compound & space group & system & theory & remark & result \\
\hline
monoclinic WMo₅(1 0 0) surface & C2/m, No. 12 & thickness t = 7.7 Å & rev-vdW-DF2 & - & electronic DOS in a window of about ±0.2 eV centered on the Fermi energy 0.996 states/eV per atom \\
trigonal CrMnTe₂ & P3̄m1, No. 164 & - & DFT-PBEsol & - & electronic DOS in a window of about ±0.2 eV centered on the Fermi energy 0.619 states/eV per atom; ⟨v_F⟩ 3.214 10⁵ m/s; spin polarization around the Fermi energy -1.92 %; largest single-site spin moment (m_max) 3.594 μ_B \\
L21 Co₂FeAl & - & - & DFT (LDA) & doubtful & electronic DOS in a window of about ±0.2 eV centered on the Fermi energy 0.357 states/eV per atom; spin polarization around the Fermi energy 27.38 % \\
cubic gold (Au) & Fm3̄m, No. 225 & (0 0 1)-oriented surface, thickness t = 8.2 Å & rSCAN & - & electronic DOS in a window of about ±0.2 eV centered on the Fermi energy 0.260 states/eV per atom \\